[HSE06] a Ge dangling bond (backed by three Ge) near the interface of GeO2 on Ge(110), 0.9 Å into the Ge from interface 1 (remark: one site in one model; this method failed its lab check on Si and SiC): E_t − E_v (0/-1), Ge = 0.11 eV, depth of the (0/-1) transition level below the Ge conduction band edge = 0.56 eV, thermodynamic charge-state transition energy (0/-1) measured from the valence band top of amorphous GeO₂ = 3.30 eV, CTL (0/-1) depth below the a-GeO₂ CBM = 1.88 eV
[HSE06] interstitial H in the Al₂O₃/Ge(001) interface region, 0.9 Å into the amorphous Al2O3 from interface 1, the upper (001) face of Ge against Al2O3, bonded to 1 O at charge +1, bonded to 1 O at charge -1 (remark: one site in one model; includes a wider rearrangement of the stack; the H stays a proton, with its electrons on the stack's own atoms; this method missed its lab check): E_t − E_v (+1/-1), Ge = 0.23 eV, depth of the (+1/-1) transition level below the Ge conduction band edge = 0.43 eV, thermodynamic charge-state transition energy (+1/-1) measured from the valence band top of amorphous Al₂O₃ = 2.51 eV, CTL (+1/-1) depth below the a-Al₂O₃ CBM = 2.93 eV
[HSE06] B substituting for the Ge atom at a dangling-bond site (three Ge back bonds) near the HfO₂/Ge(001) interface, 0.6 Å into the germanium from its lower (001) interface with HfO₂ (interface 2) (remark: one site in one model; this method missed its lab check): E_t − E_v (0/-1), Ge = 0.58 eV